First-principles data

Crystal, Space group, Case, Functional, Calculated band-gap energy [eV], experimental value
PbScAlS4, C2/m, -, r2SCAN meta-GGA, 2.2, -
Sn3GeTe4, R3m, -, HSE06 hybrid DFT, 0.3, -
Zn3PCl2F, Pm, -, HSE06 hybrid DFT, 2.1, -
GaAlGe2TeSe, R3m, -, HSE06 hybrid DFT, 1.3, -
VSb2, Pnnm, without spin polarization, r2SCAN meta-GGA, 0.0, -
LiLa2AgTe4, P-4, -, HSE06 hybrid DFT, 1.8, -
Mn3Co4Ge6, Cmm2, -, r2SCAN meta-GGA, 0.0, -
CsPaSb2, P-3m1, -, HSE06 hybrid DFT, 1.4, -
LuIrIn, P-62m, -, r2SCAN meta-GGA, 0.0, -
WFeGe, F-43m, -, r2SCAN meta-GGA, 0.4, -
PbThO4, P21/c, -, HSE06+D3, 2.5, -
HgMoTe2, P63/mmc, -, r2SCAN+rVV10, 1.2, -
InS, R3m, -, HSE06 hybrid DFT, 1.6, "InS (β, orthorhombic, Pnnm): band gap = 2.07 eV (indirect)"
defect chalcopyrite CdAl2Te4, I-4, -, HSE06 hybrid DFT, 2.6, -
KSiB5, P4mm, -, DD-r2SCANH, 1.0, -
V48Ga15BC16, Pmm2, -, r2SCAN meta-GGA, 0.0, -
Mg12Cd5SnSe6S12, Cm, -, HSEsol, 1.9, -
Y2BeO4, Pnma, -, HSE06 hybrid DFT, 5.8, -
rocksalt AgCl, -, -, r2SCAN meta-GGA, 1.5, "band gap = 3.2 eV (rock-salt, 300 K, indirect)"
LaSiTe3, R-3, -, DD-RSH-CAM with spin-orbit coupling, 1.6, -
Zn3TeO6, Ia-3, -, HSE06 hybrid DFT, 2.8, -
BaBi4Ti4O15, Cc, -, HSE06 hybrid DFT, 3.1, BaBi4Ti4O15 (phase not stated): band gap = 3.3 eV (powder)
Cs3ZnBr5, I4/mcm, -, HSE06 hybrid DFT, 5.0, -
KAlTe2, I4/mcm, -, HSE06 hybrid DFT, 2.5, -
NbW2S5Cl, R3m, -, HSE06+D3, 0.9, -
BaCa11Si4Se10, P21/m, -, r2SCANh, 1.3, -
Ti4Ge3Si, P21/m, -, r2SCAN meta-GGA, 0.0, -
Cu3Ge4O10(OH)2, P-1, -, r2SCAN+U+rVV10, 2.2, -
CsSc16Te20, P2/m, -, r2SCAN+rVV10, 0.0, -
LiYSnWO6, P21, -, HSE06 hybrid DFT, 2.6, -
Cu2CdSiSe2S2, C2, -, HSE06 hybrid DFT, 1.9, -
CsY18N18, Cmmm, without spin polarization, r2SCAN+rVV10, 0.0, -